Calculated properties

one-shot HSE06 on r²SCAN+rVV10 orbitals and geometries gives a Pca2_1 Hf₀.₅Zr₀.₅O₂ (111) slab in vacuum (5 cation layers) (P ∥ c, alternating Hf/Zr planes, 4 H₂O(ads) per face and 1 H⁺ moved (P+ face → P− face) per 45 Å²) (remark: this method missed its lab check; some molecules are loosely bound and turn easily; sensitive to the arrangement of H; the k-mesh can miss a band edge) a bulk-referenced ionization potential of the positively polarized surface of 6.67 eV and an ionisation energy from the bulk band edge (polarisation's negative face) of 5.99 eV.
one-shot HSE06 on r²SCAN+rVV10 orbitals and geometries gives a freestanding (111)-oriented monoclinic HfO₂ (P21/c) thin film with a thickness of 8 cation layers (each surface carrying 4 added H₂O per 49 Å²) (remark: not checked against measurements; sensitive to the arrangement of H; the k-mesh can miss a band edge) a two-surface average ionization energy (IE) of 7.05 eV, an EA (average of both surfaces) of 1.23 eV and a computed E_g (counting any surface states) of 5.82 eV.
r²SCAN+rVV10 gives a freestanding (100)-oriented rutile SnO₂ (P42/mnm) film 6 cation layers thick ((2×1) surface cell of 30 Å², 2 HF adsorbed per side) (remark: the same calculation in HSE06 missed its lab check; sensitive to the arrangement of H; the k-mesh can miss a band edge) an ionization energy (IE) from the bulk VBM to the mean vacuum level of the two faces of 8.44 eV.
r²SCAN+rVV10 gives a free-standing (011) film of 8 cation layers cut from polar orthorhombic (Pca21) ZrO2 (polar axis c, with 2 × (F⁻ added on the positive face and O replaced by F on the negative face) per 38 Å² cell) (remark: the same calculation in HSE06 missed its lab check; it may have no barrier to the lower form; only metastable; the k-mesh can miss a band edge) a bulk-referenced ionization potential of the positively polarized surface of 6.30 eV and an ionisation energy from the bulk band edge (polarisation's negative face) of 5.99 eV.
r²SCAN+rVV10 gives an isolated slab of 6 cation layers cleaved from bulk brookite TiO₂ parallel to (100) (indexing cell 9.2 Å × 5.4 Å × 5.1 Å, H₂O uptake of 4 per 28 Å² per side) (remark: not checked against measurements; some molecules are loosely bound and turn easily; sensitive to the arrangement of H; the k-mesh can miss a band edge) a two-surface average ionization energy (IE) of 6.71 eV, an EA (average of both surfaces) of 4.00 eV and a computed E_g (counting any surface states) of 2.71 eV.
one-shot HSE06 on r²SCAN+rVV10 orbitals and geometries gives a free-standing (100) nanosheet of β-Ga₂O₃ (C2/m) containing 6 layers of cations (Miller indices referred to a 12.2 × 3.0 × 5.8 Å cell, under -2% biaxial strain, clean surfaces) (remark: not checked against measurements; the k-mesh can miss a band edge) a two-surface average ionization energy (IE) of 8.23 eV, an EA (average of both surfaces) of 4.03 eV and a computed E_g (counting any surface states) of 4.19 eV.
r²SCAN+rVV10 gives a free-standing (001) film of 2 cation layers cut from θ (C2/m) Al2O3 (indexed on a 11.8 × 2.9 × 5.6 Å cell, bare) (remark: not checked against measurements; the film left that phase as it relaxed, and what it became depends on the search; the k-mesh can miss a band edge) a two-surface average ionization energy (IE) of 6.84 eV, an EA (average of both surfaces) of 3.02 eV and a computed E_g (counting any surface states) of 3.83 eV.
r²SCAN+rVV10 gives a free-standing (001) film of 6 cation layers cut from monoclinic (P21/c) HfO2 (2×1 cell, bare, doped with 2 La for Hf and 1 O vacancy per 53 Å² cell, dopants in the outermost cation layer) (remark: not checked against measurements; includes a lasting rearrangement of the host; the k-mesh can miss a band edge) an ionization energy (IE) on the side nearer the dopant atoms of 5.58 eV, an ionisation potential of the surface furthest from the dopants of 7.40 eV, an electron affinity χ on the dopant side of 1.62 eV, an E_EA at the face opposite the dopant side of 3.43 eV and a computed E_g (counting any surface states) of 3.96 eV.
one-shot HSE06 on r²SCAN+rVV10 orbitals and geometries gives a free-standing (100) film of 8 cation layers cut from rock salt (Fm-3m) MgO (2×2 cell, with 5 H2O taken up on each face per 35 Å² cell) (remark: this method missed its lab check; some molecules are loosely bound and turn easily; sensitive to the arrangement of H; the k-mesh can miss a band edge) an ionization energy (IE) from the bulk VBM to the mean vacuum level of the two faces of 5.36 eV.
one-shot HSE06 on r²SCAN+rVV10 orbitals and geometries gives a free-standing (001) film of 6 cation layers cut from polar orthorhombic (Pca21) HfO2 (polar axis c, 1×2 cell, with 2 × (OH⁻ added on the positive face and H⁺ added on the negative face), doped with 1 Be for Hf and 1 O vacancy per 52 Å² cell, dopants in the middle layers) (remark: not checked against measurements; the doped film is only metastable; sensitive to the arrangement of H; the k-mesh can miss a band edge) an ionisation energy E_I on the P+ side of 7.61 eV, an ionization potential (IP) of the negative polar face of 6.04 eV, an electron affinity of the positive polar surface of 2.90 eV, an electron affinity (negative polarization face) of 1.32 eV and a computed E_g (counting any surface states) of 4.71 eV.
r²SCAN+rVV10 predicts that an unsupported 5-cation-layer slab model of the (111) surface of cubic fluorite CeO₂ (Fm-3m) (each surface carrying 1 added H₂O per 51 Å²) (remark: the same calculation in HSE06 missed its lab check; sensitive to the arrangement of H; the k-mesh can miss a band edge) has an ionization energy (IE) from the bulk VBM to the mean vacuum level of the two faces of 6.72 eV.
r²SCAN+rVV10 gives a free-standing (110) film of 16 cation layers cut from zinc blende (F-43m) GaN (orientation given in the axes of a 4.5 × 4.5 × 4.5 Å cell, both faces clean) (remark: the same calculation in HSE06 missed its lab check; the k-mesh can miss a band edge) an ionization energy (IE) from the bulk VBM to the mean vacuum level of the two faces of 6.14 eV.